Simulation summary

HfO2 (Pca21), C on O's site, charge +1, spin 1/2, on the O site with 4 Hf at a mean 2.18 Å, about C1 symmetry, nucleus: Hf with 6 O at 2.02 to 2.35 Å and 1 C at 2.51 Å, 2.51 Å from the atom with the most spin | HSE06 (remark: the electron may be partly the host's own) | integrated spin magnetization in the atom's Voronoi volume 0.039 electrons | s-orbital spin population in the atom's PAW sphere 0.001 electrons | atomic p spin population ρ_p (PAW sphere) 0.004 electrons | atomic d spin population ρ_d (PAW sphere) 0.024 electrons
Si, Zr interstitial, charge +2, spin 1, about C3v symmetry, nucleus: Si with 4 Si at 2.35 Å, 6.12 Å from the atom with the most spin, mean of 6 alike | DD-PBE0 on HSE06 geometries | integrated spin magnetization in the atom's Voronoi volume 0.008 electrons
3C-SiC, interstitial C, 3C polytype, charge +1, spin 1/2, about D2 symmetry, nucleus: Si with 4 C at 1.87 to 1.90 Å, 3.08 Å from the atom with the most spin, mean of 4 alike | PBEsol on HSE06 geometries | integrated spin magnetization in the atom's Voronoi volume 0.001 electrons
beta-Si3N4, Ta interstitial, charge 0, spin 1/2, about S6 symmetry, nucleus: Si with 4 N at 1.74 to 1.76 Å, 2.76 Å from the atom with the most spin, mean of 6 alike | r²SCAN on HSE06 geometries | integrated spin magnetization in the atom's Voronoi volume 0.000 electrons